First-principles data

triclinic ZnCdAl₂I₈ (space group P1) by HSE06+D3(BJ) → theoretical electronic band gap 3.3 eV
hexagonal Mg₃BN₃ (space group P6₃/mmc), -0.75% biaxial strain parallel to (0001) by DFT-r2SCAN → theoretical electronic band gap 1.9 eV
delafossite CuInO₂ (space group R3̄m), +1% [0001] uniaxial strain by DFT-PBEsol → total energy per atom referenced to zero strain 0.968 meV atom⁻¹, axial stress under uniaxial loading (tensile positive) 2.507 GPa
rhombohedral HfCdNAs (space group R3̄m) by DFT-PBEsol → E_form -0.8 eV per atom
tetragonal Mg₃Pt₂Au (space group P4/mmm), +1.5% biaxial strain parallel to (110) by DFT-HSE06 → cell volume per atom 16 Å3/atom
In2AlGaS6 (space group P1) by PBEsol+D3(BJ) (remark: doubtful: it includes the strain energy of another functional's geometry) → E_form -0.8 eV per atom
monoclinic Al₈C₂S₇O (space group Cm) by MACE-MPA-0+D3(BJ) (machine-learned potential) (remark: doubtful: the cell and its end members may not have kept one structure) → formation energy referenced to the Cmc21 phases of Al₄CO₄ and Al₄CS₄ 72.15 meV atom⁻¹
antiperovskite Sc₃AlC by MS2 → E_form -0.6 eV per atom
tetragonal Zr₂TiNi (space group P4/mmm) by SOGGA → cell volume per atom 17 Å3/atom
orthorhombic YScN₂ (space group Pmmn), +1.5% biaxial strain parallel to (001) by rSCAN → theoretical smallest direct gap 0.439 eV
Ni2Te (space group Cmcm), +1.5% biaxial strain in the (010) plane by r2SCAN+rVV10 → d_max from Te to its first coordination shell 2.477 Å, ε_⊥ (normal to the (010) plane) -1.698 %
rhombohedral Ag₂SrSnCl₆ (space group R3) by DFT-r2SCAN → electron effective mass m* 1.19 m_0
2H-YCuO₂ (space group P6₃/mmc), +1.6% [0001] uniaxial strain by r2SCAN+D3(BJ)-ATM → minimum optical phonon frequency ω_min at the Γ point (imaginary modes negative) 42.85 cm⁻¹, relative permittivity ε_r (electronic contribution, averaged over directions) 4.633, polarization-averaged long-wavelength refractive index 2.152, birefringence (n_e − n_o) -0.145
rhombohedral Cd₄HgS₄Se (space group R3m) by PET-OMat-S (machine-learned potential) → elastic stiffness coefficient c44 14.54 GPa, polycrystalline Poisson's ratio ν (Hill average) 0.348, aggregate compressional wave velocity V_P 3.715 km/s, aggregate shear-wave velocity V_S 1.794 km/s, Debye temperature Θ_D from the average sound velocity 200.0 K
orthorhombic CdMg₂STe₂ (space group C222) by DFT-HSE06 → theoretical electronic band gap 1.4 eV
cubic HfAuCu₄ (space group F4̄3m), under 8 GPa by MS-B86bl → density of states within about 0.2 eV of the Fermi energy 0.511 states/eV per atom
monoclinic NaHS (space group P2₁/m) by DFT-r2SCAN → cell volume per atom 17 Å3/atom
tetragonal HfZr₂Cu (space group P4/mmm), -0.8% biaxial strain parallel to (001) by sX-LDA → theoretical electronic band gap 0.0 eV
orthorhombic CdZn₃Se₄ (space group Pmm2) by DFT-PBEsol → E_form -0.6 eV per atom
triclinic Sb₂SnSe₅ (space group P1) by evGW@r2SCAN → theoretical electronic band gap 2.6 eV
CsRbV2P4 (space group F-43m) by DFT-r2SCAN → density of states within about 0.2 eV of the Fermi energy 0.442 states/eV per atom
trigonal BaLa₂O₃ (space group P3̄m1) by LDA+U → theoretical electronic band gap 0.0 eV
triclinic Na₄H₄TeS₃ (space group P1) by DFT-PBEsol → B_0 23 GPa
triclinic SiAsS (space group P1̄), under uniaxial strain of +2.4% in the [100] direction, other dimensions fixed by rev-vdW-DF2 → minimum optical phonon frequency ω_min at the Γ point (imaginary modes negative) 106.2 cm⁻¹
hexagonal Ag₂LaZn₃ (space group P6/mmm) by PET-OMat-S (machine-learned potential) (remark: without LO-TO splitting) → maximum zone-center phonon frequency (no LO-TO splitting) 185 cm⁻¹
monoclinic La₂AgZn₃ (space group Cm) by SG4 → density of states within about 0.2 eV of the Fermi energy 0.851 states/eV per atom
trigonal Mg₈Te₇O (space group P3m1) by DFT-r2SCAN (remark: doubtful) → harmonic mean of the directional hole effective masses 0.568 m_0
monoclinic Ag₂HgSiSTe₃ (space group Cm) by PET-OMAD-S (machine-learned potential) → B_0 30 GPa
trigonal Li₃ScAs₂ (space group P3̄m1) by DFT-r2SCAN → Hill shear modulus 50.77 GPa, VRH Young's modulus 119.2 GPa, elastic stiffness coefficient c11 137.0 GPa, elastic stiffness coefficient c12 32.13 GPa, elastic stiffness coefficient c13 22.99 GPa, elastic stiffness coefficient c33 121.1 GPa
rhombohedral SrTaN₂ (space group R3̄m) by DFT-PBEsol → ρ_ab (phonon-limited, 300 K) 31.68 μΩ-cm, phonon-limited resistivity along the c axis at 300 K 46.80 μΩ-cm, electron-phonon coupling constant λ 0.776, electronic mean free path at T = 300 K 3.486 nm
tetragonal MnOsSi₄ (space group P4/mmm) by rSCAN → density of states within about 0.2 eV of the Fermi energy 0.363 states/eV per atom
ScMnNi2 (space group P4/mmm) by DFT-r2SCAN → a 4.102 Å, c 3.283 Å, ρ 6.532 g/cm³, mean nearest-neighbour distance 2.627 Å, mean nearest-neighbour (NN) distance of nickel for a coordination number of 8 2.627 Å